Computed values

* Ca2Rh3As (R-3m, No. 166), B_i[0], supercell size: 24 atoms, reference: pure elements: r2SCAN+D3(BJ)-ATM formation enthalpy 1.50 eV
* La8SiSb5 (I-4, No. 82), Vac_La[0] (3-fold site), supercell size: 28 atoms, reference: pure elements: PET-OMAD-S (machine-learned potential) formation enthalpy 1.87 eV
* K3TiTa2O9 (P-3m1, No. 164), Vac_O[0] (next to 2 Ta), supercell size: 30 atoms, reference: pure elements: SevenNet-0 (machine-learned potential) formation enthalpy 0.51 eV
* CrAu6In (P4/mmm, No. 123), Au_In[0], supercell size: 32 atoms, reference: pure elements: DFT (r2SCAN) (remark: not the ground state) formation enthalpy 0.36 eV
* La2AgCu4Ge3 (P-4m2, No. 115), Vac_Ge[0] (5-fold site), supercell size: 30 atoms, reference: pure elements: PET-OMAD-S (machine-learned potential) formation enthalpy 1.76 eV
* NaBa3SbO6 (R-3c), neutral O vacancy, 44-atom cell, from the pure elements: hybrid DFT (HSE06) (remark: doubtful: it includes the strain energy of another functional's geometry) formation enthalpy 4.32 eV
* HfZrTiPd4As4 (P1, No. 1), Vac_Pd[0] (site 4 of 4), supercell size: 33 atoms, reference: pure elements: DFT (r2SCAN) formation enthalpy 0.93 eV
* Ta2Ru3IrAl2 (P4mm, No. 99), Ta_Al[0] (next to 8 Ru), supercell size: 32 atoms, reference: pure elements: SOGGA11 (remark: doubtful: it includes the strain energy of another functional's geometry) formation enthalpy 1.38 eV
* K3CuC4N4 (R3c), neutral N-on-C antisite (3-fold site), 24-atom cell, from the pure elements: hybrid DFT (HSE06) formation enthalpy 1.13 eV
* Y3IrAl3SnGe (P3, No. 143), Vac_Y[0], supercell size: 27 atoms, reference: pure elements: DFT-PBEsol formation enthalpy 3.23 eV
* ordered PtSe1.5Te0.5 (P2/m, No. 10), Vac_Te[0], supercell size: 24 atoms, reference: pure elements: SCAN+rVV10 (remark: doubtful: it includes the strain energy of another functional's geometry) formation enthalpy 2.19 eV
* Mg2ZrPt9 (P4/mmm, No. 123), Vac_Mg[0], supercell size: 24 atoms, reference: pure elements: DFT (LDA) (remark: doubtful: it includes the strain energy of another functional's geometry) formation enthalpy 3.94 eV
* ordered In0.625Ga0.375P0.75As0.25 (Pm, No. 6), Ga_In[0] (site 2 of 5), supercell size: 32 atoms, reference: pure elements: DFT-PBEsol formation enthalpy -0.24 eV
* Ga3As2Sb (P-4m2, No. 115), Ga_As[0] (site 1 of 3), supercell size: 24 atoms, reference: pure elements: hybrid DFT (HSE06) (remark: doubtful: it includes the strain energy of another functional's geometry) formation enthalpy 2.16 eV
* Y2Ga3Al3 (R-3m), neutral Al-on-Ga antisite, 32-atom cell, from the pure elements: hybrid DFT (HSE06) (remark: doubtful: it includes the strain energy of another functional's geometry) formation enthalpy 0.11 eV
* V3N2 (R-3c, No. 167), Va_V[0], supercell size: 40 atoms, chemical potential limit: V-rich: hybrid DFT (HSE06) (remark: doubtful: it includes the strain energy of another functional's geometry) formation enthalpy 2.32 eV